First-principles data

When a self-supporting (101)-cut sheet of tetragonal anatase (I41/amd) TiO₂ made up of 6 layers of cations (2×1 cell, bare, 1 Mg on Ti sites and 1 O vacancy per 39 Å² cell, dopants in the middle layers) is calculated with PBEsol on r²SCAN+rVV10 geometries (remark: not checked against measurements), the solution energy (taking up rock-salt MgO and giving off rutile TiO2) is 1.413 eV per Mg and the abs. change in face-to-face E_vac offset (doped vs. undoped) is 0.03 eV.